Simulation summary

DFT-HSE06 run on Cs2RbOCl (Cmcm), N substituting for O, 1 in 6 finished: calculated maximum bandgap in the neighbourhood of the Fermi energy = 1.282 eV, calculated energy gap between occupied and unoccupied states = 1.282 eV, M_tot per cell = 1 Bohr magnetons, maximum atom-resolved spin moment = 0.904 Bohr magnetons
DFT-PBEsol run on Ga2AlAs3 (C2221), Si substituting for Ga (site 1 of 2), 1 in 8 (remark: doubtful: it relaxed to a cell whose proportions differ from the given one's by over 8%) finished: energy of substitution = 1.3 eV
DFT-HSE06 run on rhombohedral RbBrF2 (#166), (11-20) surface plane, 6.8 Å film finished: ionization potential = 6.8 eV
DFT-PBEsol run on tetragonal PdTl2Br4Cl2 (#139) (remark: doubtful: the gap is so narrow that the bands may be inverted) finished: directionally averaged hole effective mass (harmonic mean) = 0.932 mₑ
DFT-HSE06 run on monoclinic Mg7HgS2Te6 (#6) finished: calculated VBM–CBM gap = 1.9 eV
r2SCAN+SOC run on L12 TaIr3 (Pm-3m), Cd substituting for Ta, 1 in 8 (remark: doubtful) finished: energy of substitution = 3.5 eV
HISS run on Mg3ZnO4 (P4/nmm), (100) surface, 6.0 Å film finished: calculated direct gap E_g,dir = 3.531 eV
r2SCAN+D3(BJ) run on tetragonal ordered Cs0.2Rb0.8Br (#139), (110) surface plane, 13.9 Å film finished: calculated direct gap E_g,dir = 4.885 eV
DFT-HSE06 run on tetragonal Ga6PAs5 (#115), neutral Ga vacancy defect (site 3 of 3), 24-atom cell, from the pure elements (remark: doubtful: it includes the strain energy of another functional's geometry) finished: energy of formation = 4.6 eV
DFT-HSE06 run on tetragonal MgNiSi (#139), neutral Si-on-Mg antisite defect, 30-atom cell, from the pure elements (remark: doubtful: it includes the strain energy of another functional's geometry) finished: energy of formation = 0.8 eV
DFT-HSE06 run on monoclinic BaSr2CaSe4 (#10), neutral Ca-on-Sr antisite defect (site 1 of 2), 32-atom cell finished: calculated maximum bandgap in the neighbourhood of the Fermi energy = 2.959 eV, calculated energy gap between occupied and unoccupied states = 2.959 eV
DFT (LDA) run on orthorhombic CoTeBr (#59), 2D slab, 2 layers finished: magnetic moment per atom = 0.0 μB per atom
DFT-r2SCAN run on LaY2Ga6 (P-31m), neutral La-on-Y antisite, 27-atom cell, from the pure elements finished: energy of formation = 0.0 eV
DFT-HSE06 run on monoclinic Pb2HgSnSe4 (#10) (remark: doubtful: the cells may differ in a second way, such as a distortion that only some of them made, so their differences needn't come from the stated change) finished: calculated VBM–CBM gap = 0.0 eV
HSE03 run on Ta4SnC2P, (11-20) thin film, about 8 Å thick (on the ordered crystal's own axes), with Ge for the outermost Sn finished: density of electronic states g(E) within roughly 0.2 eV on either side of the Fermi level = 0.435 states/eV per atom
DFT-PBEsol run on Cs2NaAlF6 (Fm-3m), neutral F vacancy, 40-atom cell finished: calculated maximum bandgap in the neighbourhood of the Fermi energy = 5.254 eV, calculated energy gap between occupied and unoccupied states = 0.880 eV
DFT-HSE06 run on cubic PbF3 (#225), (001) surface plane, 4.5 Å film finished: mean nearest-neighbour (NN) spacing = 2.108 Å, film thickness t from the outermost nuclear positions = 3.956 Å, smallest interatomic separation = 1.978 Å
HISS run on cubic Ca2Rh6B (#225) finished: density of electronic states g(E) within roughly 0.4 eV on either side of the Fermi level = 0.439 states/eV per atom
DFT-PBEsol run on rhombohedral Hg3ZnSe2Te2 (#160) finished: K_0 = 47 GPa
DFT-HSE06 run on monoclinic Pb7Se4Te3 (#8) finished: calculated maximum bandgap in the neighbourhood of the Fermi energy = 0.809 eV, calculated energy gap between occupied and unoccupied states = 0.809 eV
DFT-r2SCAN run on monoclinic TiWSi4 (#12), (100) surface plane, 13.6 Å film finished: E_surf = 1.2 J m-2
HISS run on rhombohedral TiIr2RhAl4 (#166), (11-20) surface plane, 10.7 Å film (remark: not the ground state; doubtful: it includes the strain energy of another functional's geometry) finished: E_surf = 1.9 J m-2
PET-OMAD-S (machine-learned potential) run on Pt5AgZn6 (Cmmm), (010) surface, 12.0 Å film finished: E_surf = 1.6 J m-2
r2SCAN+D3(BJ) run on Al2Te5 (I4/m) finished: cell volume per atom = 32 Å³/atom